Calculated properties

1. (101) face of low cristobalite (SiO₂) bearing 4.9 F atoms per nm², etch step (*O)2SiF2 + HCl(g) → (*O)SiClF2 + *OH (HCl breaking the Si-O back bond; once the site has reacted with 1 HF), lateral cell size: 1.63 nm²: r2SCAN+rVV10 vacuum-referenced highest occupied eigenvalue of the slab prior to the step -9.26 eV, lowest unoccupied level of the slab relative to the vacuum level before reaction -2.27 eV, Δμz per cell (TS − initial surface, z pointing out of the surface) -0.31 e Å
2. Si(100)(2×1) with two F atoms per dimer (one on each Si), etch step (*Si)2(*SiF)Si• + CF3I(g) → (*Si)2(*SiF)SiI + CF3(g) (the dangling bond taking I from CF3I), lateral cell size: 1.18 nm²: r2SCAN+rVV10 (remark: its k-points omit Γ, so the gap may be too wide) vacuum-referenced highest occupied eigenvalue of the slab prior to the step -6.46 eV, lowest unoccupied level of the slab relative to the vacuum level before reaction -5.38 eV, top of the slab's occupied states relative to vacuum at the end of the step, with any evolved gas removed -6.53 eV, vacuum-aligned lowest unoccupied level of the product slab, free of gaseous products -5.09 eV